1. SiO₂ in non-crystalline form, reaction Si-O + H2O → Si-OH + H-O of one molecule with one Si-O bond, one typical bond, r = 1.63 Å, θ(Si–O–Si) = 126°, nearest neighbors of attacked Si: 4 O, of leaving O: 2 Si: r2SCAN+rVV10 (remark: this method missed its lab check on reaction energies; a learned potential made the glass) energy of reaction from the separated gas molecule and glass, negative when energetically favored 0.54 eV
2. gas-phase dissociative ionization e⁻ + BH2(tBu) → BH(tBu)⁺ (rearranged) + H + 2 e⁻: PBE0-D3(BJ)//ωB97X-D3(BJ) (remark: not checked against measurements) thermodynamic threshold energy at 0 K 10.05 eV